DFT results

Within r2SCAN+rVV10 on rev-vdW-DF2 geometries, an ordered monolayer of the amine C12H27N (R-NH2 → RNH2*, R = dodecyl) on clean Mo(110) single-crystal surface (4.09 molecules per nm², 2 per cell) (remark: not checked against measurements) is found to have a reaction energy per molecule relative to the uncoated surface and gas-phase molecules (negative = favorable) of -2.08 eV and a work function of the unfunctionalized surface of 4.77 eV.